According to r²SCAN+U, orthorhombic RaCoO2Cl (Cmcm) has an electron DOS mass m_de of 4.7 m_e, a conduction-band effective DOS at 300 K of 2.6e+20 cm^-3, an energy of the next same-spin conduction band above the lowest conduction band of 0.44 eV, an effective mass of a hole (m*_h) of 6.1 m_e, a hole DOS effective mass of 10 m_e and a valence-band effective DOS at 300 K of 8.1e+20 cm^-3.
At the r²SCAN+U level, jarosite-type RbFe3(SeO4)2(OH)6 shows an average iron spin moment with its induced spin polarisation included of 5 Bohr magnetons.